Within r²SCAN ΔSCF on r²SCAN+rVV10 geometries, a surface Ni atom (bonded to 4 Si, and to C of the adsorbate; 0.2 Å above the adsorbate-free surface's top heavy atom) beside intact adsorbed Mo(CO)6 on pristine (010) facet of Pnma NiSi (smallest lattice constant b) (adsorbed at an areal density of 0.89/nm²) (remark: its lab check passed, but had no case like this; the thin slab distorts; the surface is metastable, as it has a lower form; at best metastable, as a reacted form is lower; a bond of the surface opens) is found to have a ΔBE(Ni 2p3/2) vs. the substrate peak of -0.04 eV, an initial-state part of BE(Ni 2p3/2) − BE(substrate Ni 2p3/2) of -0.03 eV and a core-hole screening contribution to the Ni 2p3/2 BE shift relative to the substrate signal of -0.01 eV.